{"compound": "Sr2Ca3As3", "space_group": "P63/mcm", "method": "r²SCAN+rVV10", "mean Bader basin volume (Sr) [Å³]": 19.4, "mean Bader basin volume (Ca) [Å³]": 17.6, "mean Bader basin volume (As) [Å³]": 43.7}
{"compound": "CsBi3S5", "space_group": "Pnma", "method": "r²SCAN+rVV10 shifted to the HSE06 gap", "refractive index at long wavelengths": 3.03, "electronic permittivity": 9.19, "refractive index at 589 nm": 3.57, "birefringence at long wavelengths": 0.136, "birefringence at 589 nm": 0.108, "onset of direct absorption at 1 per μm [eV]": 2.20}